Crystal, Symmetry, Case, Functional, Remark, Result, experiment
cementite-type Cr3C(001) surface, -, slab thickness = 11.2 Å, r²SCAN+rVV10, -, surface energy σ 3.39 J m-2, -
tetragonal W2Al5(100) surface, P4/mbm, slab thickness = 18.2 Å, r²SCAN+D3(BJ)-ATM, -, N(E) within ~0.2 eV of E_F 0.429 states/eV per atom, -
trigonal Mg2Al2Se3Te2, P-3m1, "two-dimensional (2D) nanosheet, 2-layer", GAM, -, calculated minimum direct band gap 2.170 eV, -
Ir2Rh, I4/mmm, "(101) surface, 10.5 Å film", MS0, doubtful: it includes the strain energy of another functional's geometry, surface energy σ 3.06 J m-2, -
orthorhombic TiGe(001) surface, Cmcm, slab thickness = 9.2 Å, vdW-DF2, doubtful: it includes the strain energy of another functional's geometry, surface energy σ 0.94 J m-2, -
MnSeF, P3m1, -, LDA+U, -, N(E) within ~0.2 eV of E_F 0.399 states/eV per atom; Fermi-surface average of v_F 3.251 10⁵ m/s; spin polarization near E_F 61.60 %; highest spin magnetic moment among all atomic sites 4.300 μB, -
orthorhombic Zr2CrN3(010) surface, Immm, slab thickness = 4.5 Å, HSE06, doubtful: it includes the strain energy of another functional's geometry, surface energy σ 1.04 J m-2, -
tetragonal B3N2P(100) surface, I-4m2, slab thickness = 6.9 Å, HISS, -, electron affinity (EA) 4.02 eV, -
hexagonal CaCuIn(10-10) surface, P-62m, slab thickness = 6.4 Å, HSE06, doubtful: it includes the strain energy of another functional's geometry, surface energy σ 0.87 J m-2, -
hexagonal YPt6B2, P6/mmm, "neutral boron vacancy (V_B), supercell size: 54 atoms", r²SCAN, -, average displacement of first-nearest-neighbor atoms away from the defect site -0.048 Å; displacement d_max of the most displaced host atom 0.099 Å, -
orthorhombic Ba2PbSrO4, Cmmm, -, r²SCAN, doubtful, hole effective mass (harmonic mean over directions) 0.857 m_0, -
Au3Ag2In, Pmmn, -, HSE06, -, N(E) within ~0.4 eV of E_F 0.225 states/eV per atom, -
tetragonal ScTiNi2, P4/mmm, -, BEEF-vdW, -, N(E) within ~0.2 eV of E_F 1.017 states/eV per atom; Fermi-surface average of v_F 3.141 10⁵ m/s, -
trigonal HfTaNbN3, P3m1, "neutral niobium vacancy (V_Nb) (site 2 of 2), 48-atom host supercell, chemical potentials taken from the elemental phases", MACE-MPA-0 (machine-learned potential), -, ΔE_f 2.12 eV, -
Zr3PdCu2Al3, P-62m, "Zn substituting for Cu, 1 in 12", PBEsol, -, N(E) within ~0.4 eV of E_F 0.535 states/eV per atom, -
TaV2N, C2/m, -, PET-OMat-S (machine-learned potential), -, bulk modulus B_0 227 GPa, -
PtNi3Si4, P21/m, "(001) surface, 11.3 Å film", r²SCAN, -, N(E) within ~0.2 eV of E_F 0.309 states/eV per atom, -
rhombohedral MgCo2BiO6, R3, "neutral cobalt antisite on the magnesium site (Co_Mg), 40-atom host supercell, chemical potentials taken from the elemental phases", MS-PBEl, doubtful: it includes the strain energy of another functional's geometry, ΔE_f 3.97 eV, -
orthorhombic NaAuO2 (sodium aurate), Cmcm, "(100) surface, slab thickness = 5.4 Å", HISS, -, calculated minimum direct band gap 3.702 eV, -
trigonal HgBi2, P-3m1, -, r²SCAN+D4, -, cell volume per atom 32.8 Å³/atom, -
Cd7ZnS2Se6, Pm, "neutral Se vacancy (site 5 of 6), 32-atom cell, from the pure elements", r²SCAN, -, ΔE_f 3.14 eV, -
tetragonal TaRhNiCu(100) surface, I-4m2, slab thickness = 5.7 Å, WC, -, N(E) within ~0.2 eV of E_F 0.968 states/eV per atom, -
monoclinic Sn2Si4C3Ge3, Pm, "neutral silicon vacancy (V_Si) (site 3 of 4), supercell size: 24 atoms", LDA, -, N(E) within ~0.4 eV of E_F 0.251 states/eV per atom, -
tetragonal SrHfO3, I4/mcm, "Au substituting for Hf, 1 in 8", PBEsol, doubtful, substitutional energy 11.47 eV, -
tetragonal Hf4NbC5(100) surface, I4/m, slab thickness = 14.5 Å, HSE06, -, work function φ 3.62 eV, -
cubic MgZrAuAg, F-43m, "tantalum incorporated on the zirconium sublattice (Ta_Zr), 1 of 8 replaced", rMS-RPBEl, doubtful: it includes the strain energy of another functional's geometry, substitutional energy 1.73 eV, -
Na2Ga2GeSe6, Fdd2, "Al substituting for Ge, 1 in 4", r²SCAN+rVV10, -, substitutional energy -0.68 eV, -
monoclinic BaPt2GeBi(010) surface, P21/m, slab thickness = 7.0 Å, HSE06, -, work function φ 3.51 eV, -
monoclinic W3MoSe3Te5, Cm, "phosphorus incorporated on the selenium sublattice (P_Se) (site 3 of 3), 1 of 6 replaced", r²SCAN+rVV10, -, unit cell dimension a 28.14 Å; lattice parameter b 3.455 Å; lattice constant c 5.975 Å; average distance from the dopant site to its 3 nearest neighbors 2.388 Å; relative variation of the volume per atom -0.915 %, -
tetragonal Al2S3 (aluminum sulfide), I41md, -, evGW0@r²SCAN, -, calculated band gap 5.18 eV, Al2S3 (wurtzite): band gap = 4.1 eV (298 K)
hexagonal YAuSi, P63mc, "lanthanum incorporated on the yttrium sublattice (La_Y), 1 of 8 replaced", PBEsol, -, N(E) within ~0.4 eV of E_F 0.448 states/eV per atom, -
rhombohedral Mg2GaAl3O8, R3m, "nitrogen incorporated on the oxygen sublattice (N_O) (next to 3 Al and 1 Mg), 1 of 32 replaced", HSE06, -, substitutional energy 6.30 eV, -